Simulation summary

1. a-Ga-Zn-O (cation ratio Ga:Zn = 5:1), Ga atom (bonded to 4 O; 2.32 Å from the defect) at interstitial H (charge +1; as a hydroxyl; nearest metals Ga at 2.3 Å, Ga at 2.4 Å, Ga at 2.7 Å, Ga at 2.9 Å and Ga at 3.0 Å): DFT (r2SCAN) (remark: not checked against measurements; a learned potential made the glass; without the cell's charged background, about 0.2 eV higher per unit of positive charge; with the core hole its sign may differ) initial-state ΔBE(Ga 1s) vs. the Ga mean in the defect-free film 0.17 eV, initial-state Ga 1s core-level binding energy shift relative to the same atom in the defect-free structure 0.38 eV
2. a-In-Ga-O (cation ratio In:Ga = 1:5), Ga atom (bonded to 5 O; to 4 O without the defect; 3.57 Å from the defect) at an O vacancy with two H 3.9 and 4.1 Å away (charge 0; as two H on metals; the missing O was bonded to 3 Ga; the metals nearest to the vacant site are Ga at 2.1 Å, Ga at 2.1 Å, Ga at 2.8 Å, Ga at 2.9 Å and Ga at 2.9 Å): DFT (r2SCAN) (remark: not checked against measurements; a learned potential made the glass; includes a lasting rearrangement of the glass; with the core hole its sign may differ) initial-state ΔBE(Ga 1s) vs. the Ga mean in the defect-free film 0.37 eV, initial-state Ga 1s core-level binding energy shift relative to the same atom in the defect-free structure 0.37 eV